RuPt (#129), (110) face, film thickness 3.8 Å by BEEF-vdW => electronic DOS in a window of about ±0.2 eV centered on the Fermi energy 1.536 states/eV per atom
Ti₅Ni₃ (#123), (110) face, film thickness 4.2 Å by DFT-LDA (remark: doubtful: it includes the strain energy of another functional's geometry) => surface energy γ 2.13 J/m²
Sc₅RuAu₄ (#123) by r²SCAN => calculated electronic band gap 0.00 eV
PrMn2Ge2 (I4/mmm), (100) surface, 3.9 Å film by mBEEF => work function Φ 4.13 eV
Ca₂ZnSn (#123), neutral calcium antisite on the tin site (CaSn), periodic cell with 32 atoms by HSE => electronic DOS in a window of about ±0.4 eV centered on the Fermi energy 0.331 states/eV per atom
Hf₃MoC₄ (#2), carbon-site silicon (SiC) (next to 5 Hf and 1 Mo), on 1 of 16 sublattice sites by r²SCAN => electronic DOS in a window of about ±0.4 eV centered on the Fermi energy 0.326 states/eV per atom
ullmannite NiSbS, (001) face, film thickness 11.7 Å by r²SCAN => ⟨dNN⟩ 2.380 Å, vertical distance between the film's topmost and bottommost nuclei 10.53 Å, minimum interatomic distance 2.277 Å
ScHf₃N₄ (#221) by r²SCAN => electronic DOS in a window of about ±0.4 eV centered on the Fermi energy 0.276 states/eV per atom